Compound	Case	Functional	Remark	Result
Si dangling-bond defect of the Si_2O≡Si type near the interface of Al₂O₃ on Si(001)	0.6 Å into the Si from interface 1, the upper (001) face of Si against Al2O3, total charge 0, reaction: Si• + HF → Si-F + H	LC-ωPBE	one path at one site in one model; a route with other bond changes is lower; the released atom ends up bonded, not free; not checked against measurements	forward activation energy 1.87 eV; activation energy for the reverse reaction, E_a,r 2.12 eV
indium adatom on freestanding polycrystalline-type graphene with a 21.8° tilt grain boundary of pentagon-heptagon (5-7) dislocations	transition-state structure for through-plane migration across the sheet	r2SCAN+rVV10	-	perpendicular distance from the mid-plane of the sheet 0.08 angstrom; q_Bader(In) 1.37 e; μ_In (Hirshfeld) 0.02 Bohr magnetons; total magnetic moment 1 Bohr magnetons; nearest-neighbour In–C distance 1.99 angstrom; deformation energy, E_def, of the 2D sheet 11.98 eV
bare Ru(0001)	HfI4 adsorbed on a full inhibitor layer of bis(dimethylamino)dimethylsilane (bound by SiMe2(NMe2)2 → SiC6H17N2* + ½ H2; 1.9 per nm²), 1.57 nm² cell	r2SCAN+rVV10	not checked against measurements; it binds more strongly between the inhibitors	adsorption energy of the intact molecule, negative when bound -0.50 eV
α-cristobalite SiO₂(101) slab with single (Q3) silanols at a coverage of 4.9 nm⁻²	Hf atom (in Cl2HHfSe; bonded to 2 Cl and Se, and to 2 O of the surface) of the adsorbed product of the step O-HfCl3* + H2Se → O-HfCl2(SeH)* + HCl (earlier: HfCl4 binds at O-H and loses Cl as HCl), surface coverage 0.61 nm⁻²	HSE06 ΔSCF on r2SCAN+rVV10 geometries	its lab check passed, but had no case like this; its calibration, in a metal, may not carry over; the product may have lower forms; less sure for a transition metal in a compound	Hf 4f7/2 core ionization energy (relative to the vacuum level of the surface with no adsorbate, calibrated using one experimental peak) 22.94 eV
fully strained (unrelaxed in-plane) epitaxial Zn layer on Pd(100)	-	RPBE	the same calculation in r2SCAN+rVV10 missed its lab check on wetting; the program warned about an electronic state; the slab's magnetism may be an artefact	per-atom energy of deposited monolayer 1 relative to the unstrained bulk metal (negative if the film wets the substrate) -0.94 eV; energy change per atom on transferring metal from its unstrained bulk to monolayer 2 0.04 eV; energy change per atom on transferring metal from its unstrained bulk to monolayer 3 0.06 eV; surface energy change Δγ at 1 ML, with the film metal referenced to its bulk -1.91 J/m²; average energy per atom to desorb the whole first monolayer as free atoms 1.68 eV; energy cost per atom of placing the first monolayer in the second layer, with the substrate's top layer above it -0.34 eV
Si₂H₆ adsorbate on a bare germanium (100) substrate, p(2×2) buckled-dimer surface	molecular adsorbate, areal density 0.78 nm⁻²	HSE06-D3//r2SCAN+rVV10	the same calculation in r2SCAN+rVV10 missed its lab check; at best metastable, as a reacted form is lower in r2SCAN+rVV10	binding energy to the surface (negative if bound) -0.74 eV
the transition state of the gas-phase protolysis TaF5 + CH3CH(CH3)OH → Ta(CH3CH(CH3)O)F4 + HF	singlet path	ωB97X-D3(BJ)	-	length of the Ta-F bond being cleaved 2.24 angstrom; Mayer bond order of the breaking Ta–F bond 0.38; length of the H-O bond being cleaved 1.38 angstrom; Mayer bond order of the breaking H–O bond 0.27; distance between the Ta and O atoms of the bond being made 1.99 angstrom; MBO of the forming Ta–O bond 0.83
amorphous Al₂O₃ surface with an OH density of 7.2 nm⁻²	reaction O-H* + HfCp2Me2 → O-Hf(C5H5)Me2* + CpH (HfCp2Me2 = bis(cyclopentadienyl)dimethylhafnium), 1.11 nm² supercell	rev-vdW-DF2//r2SCAN+rVV10	r2SCAN+rVV10 missed its lab check on barriers; a lower path may exist; includes a surface proton's move; one patch of a glass that a learned potential made; the slab has a lower form	E_TS − E_IS, with the adsorbed state as initial state (IS) 0.76 eV
gas-phase reaction AgCl(vtms) → AgCl + SiMe3(vinyl)	vtms: vinyltrimethylsilane	PBE0-D3(BJ)	-	shortest Ag-C bond length to the leaving ligand in the reactant 2.252 angstrom; upper end of the range of Ag–C distances to the leaving ligand in the optimized reactant structure 2.255 angstrom; total Mayer-Wiberg bond order to the leaving ligand 0.49; Bader charge of the leaving ligand in the reactant 0.14 e; unrelaxed electronic dissociation energy 142 kJ/mol
bare TiN (100) substrate	C atom (bonded to H, 2 C and Zr; one of 5 alike) of intact adsorbed ZrCp(NMe2)3, surface coverage 0.86 nm⁻²	r2SCAN ΔSCF on r2SCAN+rVV10 geometries	its lab check passed, but had no case like this; the hole is probably overscreened in this small cell; a charge-transfer final state, so the main line may lie higher	C 1s BE (vs. E_F, one-point calibration to experiment) 285.43 eV
SiI3N(C(CH3)(NCH3))(CH3) adsorbed on Ru/Si-terminated CsCl-type RuSi(110)	-	detailed balance with unit sticking on optB88-vdW//rev-vdW-DF2	the same calculation in rev-vdW-DF2 missed its lab check on binding energies; a lower, chelated state may have been missed	base-10 logarithm of the desorption rate constant in s⁻¹ at 200 °C 8.0; base-10 logarithm of the desorption rate constant in s⁻¹ at 300 °C 10.2; base-10 logarithm of the desorption rate constant in s⁻¹ at 400 °C 11.6
amorphous In-Ga-Zn oxide (In:Ga:Zn = 2:1:3)	O atom (neighbours Ga at 1.97 Å (which has 4 O), Zn at 1.98 Å (3 O), Zn at 1.98 Å (4 O), Zn at 2.06 Å (4 O); 2.48 Å from the defect) at an O vacancy (charge +1; the missing O was bonded to 2 In, 1 Ga and 1 Zn; nearest metals In at 1.9 Å, Zn at 2.2 Å, Ga at 2.3 Å, In at 2.8 Å and Zn at 3.7 Å)	HSE06 on r2SCAN geometries	not checked against measurements; a learned potential made the glass; this form is never the stable one in HSE06	isotropic component of the ¹⁷O hyperfine tensor -42.3 MHz; ¹⁷O hyperfine principal value (smallest in magnitude) -33.4 MHz; ¹⁷O hyperfine principal value (intermediate in magnitude) -33.9 MHz; largest-magnitude ¹⁷O A-tensor principal component -59.5 MHz
the gas-phase reaction AlMe2(NEtMe) → AlHMe2 + MeN=CHMe	-	PBE0-D3(BJ)	-	magnitude of the imaginary frequency at the transition state 542 cm-1; R_TS(C-H) for bond breaking 1.780 angstrom; R_TS(Al-N) for bond breaking 1.977 angstrom; R_TS(Al-H) for bond formation 1.717 angstrom
Pca21-phase HfO₂ with yttrium on 6.25% of its cation sites, 1.56% of its O sites vacant to compensate and a further 1.56% vacant without compensation	σ = 0, one Hf₃₀Y₂O₆₂ SQS supercell, coherent polarization reversal with polar/spacer layer exchange	r2SCAN+rVV10	this method missed its lab check; real films switch at far lower fields	intrinsic coercive field from the maximum slope of the switching path, forward 14.8 MV/cm; homogeneous-switching coercive field from the path's steepest slope, backward 10.0 MV/cm
the reaction Mo((CH3)3CN)2(N(CH3)2)2* → Mo((CH3)3CN)(N(CH3)2)2* + (CH3)3CN* on Mo(110) precovered with 9.1 H per nm²	1.75 nm² cell	rev-vdW-DF2	-	r(Mo···N) of the scissile bond in the transition structure 3.52 angstrom; abs(ν_imag) at the TS, rigid slab 109 cm-1; net atomic Bader charges summed over the adsorbate in the transition state -1.49 e; zero-point energy correction to the forward activation energy -0.02 eV
aqueous Ti(OH)₃-OTi(OH)₃ + H₂O₂ reaction (Ti–O cleaved, etchant O–O bond preserved, TiO₂ cluster model)	3 additional explicit waters, etchant concentration 1 mol/L, via initial coordination of the entering group to the metal	B3LYP-D4/C-PCM	this method missed its lab check; the metal has fewer neighbors than in many solids, so may react far more easily than its film; the metal may hold too few waters; ωB97M-V's barriers on metals are below measured ones; forms with a further bridge, which can be much lower, were left out	ΔG at 25 °C from the lower to the upper of the two points defining the ωB97M-V barrier 44.0 kJ/mol
CsCl-type IrAl(110) under a thin melt-quenched Al2O3 layer	layer of 49 atoms per nm², mean of 2 samples, 101 Å² surface cell	PBEsol + Boltzmann transport	the same calculation in r2SCAN missed its lab check on pure metals; a learned potential made the layer; a wider cell would probably scatter more	surface diffuseness 1 − p (0 = fully specular) 0.415; surface-scattering contribution to the resistivity–thickness product per surface, thick-film limit, averaged over current directions 16.93 μΩ cm nm; (ρ − ρ_bulk)·d per surface of a thick film, current parallel to [001] 12.14 μΩ cm nm; (ρ − ρ_bulk)·d per surface of a thick film, current parallel to [1-10] 21.56 μΩ cm nm
a free-standing (111) film of 3 cation layers cut from polar orthorhombic (Pca21) ZrO2	polar axis c, in-plane lattice relaxed, with areas as cut, bare, faces named by its polarization as cut	one-shot HSE06 on r2SCAN+rVV10 orbitals and geometries	not checked against measurements	energy of the parent bulk crystal relative to the bulk monoclinic (P21/c) phase 62.4 meV per cation
polar orthorhombic (Pca21) HfO2 with La on 6.25% of the cation sites and Ta on 6.25% of the cation sites	(001) film at +2% biaxial strain, one quasi-random Hf28La2Ta2O64 cell, single domain, axis 1 the long one and 3 along the polarization as counted from fluorite	PBEsol	not checked against measurements	elastic constant C11 203 GPa; elastic constant C22 344 GPa; elastic constant C33 331 GPa; elastic constant C23 105 GPa; elastic constant C13 58 GPa; elastic constant C12 62 GPa
gas-phase dissociative electron attachment e⁻ + As(OEt) → As⁻ + OEt	-	r2SCAN-D4//ωB97X-D3(BJ)	not checked against measurements; a structure keeps a stray imaginary mode	E_th (thermochemical, 0 K) 1.79 eV
single Zr atom on freestanding pristine monolayer TiS₂ in the 1T phase	-	rev-vdW-DF2 on r2SCAN+rVV10 geometries	the same calculation in r2SCAN+rVV10 missed its lab check	binding strength at the deepest site, measured from the isolated atom (positive if bound) 6.90 eV; energy of the transition state for crossing the sheet, with the free atom as zero -5.33 eV
HBr on unpassivated NiSi(010) in Pnma notation (short axis = b)	molecular adsorbate, areal density 0.89 nm⁻²	RPBE	not checked against measurements; the thin slab distorts; the surface is metastable, as it has a lower form; at best metastable, as a reacted form is lower in r2SCAN+rVV10	binding energy to the surface (negative if bound) -0.02 eV
reaction SiN(CH3)2* → N(CH3)2* + Si* on Si-terminated PtSi(011) (axes b < a < c)	-	RPBE//rev-vdW-DF2	not checked against measurements	reaction energy relative to isolated adsorbed species, without coadsorbate interactions -0.33 eV
disordered RuO₂/Ru(0001) with 3.8 OH nm⁻², a stand-in for ruthenium's native oxide	reaction O-H* + WF6 → O-WF5* + HF, 1.57 nm² slab cell, gas phase at 10 Pa	transition-state theory on optB88-vdW//r2SCAN+rVV10	r2SCAN+rVV10 missed its lab check on sticking probabilities; a lower path may exist; includes a rearrangement of the surface; its electronic state is in doubt; one patch of a glass that a learned potential made; with estimated vibrations	Arrhenius activation energy of the reaction from the adsorbed state at 250 °C 0.81 eV; log10 of the surface reaction rate constant relative to the adsorbed state, k in s⁻¹, T = 250 °C 5.5